Simulation summary

| Formula | Symmetry | Case | Theory | Result |
|---|---|---|---|---|
| Ga2AlAs3 | P3m1 | -1.2% biaxial strain in the (0001) plane | DFT-PBEsol | V/N 22 Å³ per atom |
| MnZnCl2Br2 | #12 | - | DFT-r2SCAN | largest on-site spin moment 4.472 μB |
| MgCd2Zn3O6 | Cm | - | DFT-r2SCAN | a 12.36 angstrom; cell length b 3.342 angstrom; lattice constant c 7.933 angstrom; crystallographic density D_x 5.656 g/cm³; mean nearest-neighbour distance 2.009 angstrom; lattice angle β of the conventional cell 104.1 ° |
| ZrSiO4 | #125 | - | DFT-PBE | harmonic average of the effective mass of holes over crystal directions 1.892 m0 |